{"compound": "bare NiAl(110) surface", "system": "ordered monolayer of the phosphonic acid C12H24F3O3P (R-PO(OH)2 → RPO3H* + ½ H2, R = 12,12,12-trifluorododecyl), 4.33 molecules/nm², 1 per cell", "method": "rev-vdW-DF2", "number of gauche bonds in the tails [per cell]": 0, "mean number of bonds to the surface [per molecule]": 2, "mean bond length from the molecule's O to the surface's Al [Å]": 1.90}
{"compound": "α-Al2O3(1-102) (hydroxylated, terminal OH 4.1/nm², bridging OH 4.1/nm²)", "system": "ordered monolayer of the aminosilane C8H21NSi (O-H* + R-SiMe2(NMe2) → O-SiMe2R* + HNMe2, R = butyl), 2.74 molecules/nm², 2 per cell", "method": "rev-vdW-DF2", "number of gauche bonds in the tails [per cell]": 0, "mean number of bonds to the surface [per molecule]": 1, "mean bond length from the molecule's Si to the surface's O [Å]": 1.66}
{"compound": "bare SnO2(110) in the rutile structure", "system": "ordered monolayer of the carboxylic acid C13H26O2 (R-COOH → RCOO* + H*, R = dodecyl, H* on a surface anion), 4.66 molecules/nm², 2 per cell", "method": "rev-vdW-DF2", "remark": "sensitive to the slab's thickness; not every molecule is bonded to the surface; protons moved, so the layer isn't quite the equation's product", "number of gauche bonds in the tails [per cell]": 0, "mean number of bonds to the surface [per molecule]": 1, "mean bond length from the molecule's O to the surface's Sn [Å]": 2.17}
{"compound": "hydroxylated m-ZrO2(-111), 4.5 bridging OH groups per nm²", "system": "ordered monolayer of the silanetriol C8H20O3Si (O-H* + R-Si(OH)3 → O-Si(OH)2R* + H2O, R = octyl), 2.25 molecules/nm², 1 per cell", "method": "rev-vdW-DF2", "remark": "the silanes aren't cross-linked; protons moved, so the layer isn't quite the equation's product; includes a rearrangement of the surface", "number of gauche bonds in the tails [per cell]": 0, "mean number of bonds to the surface [per molecule]": 2, "bond length from the molecule's Si to the surface's O [Å]": 1.64, "bond length from the molecule's O to the surface's Zr [Å]": 2.21}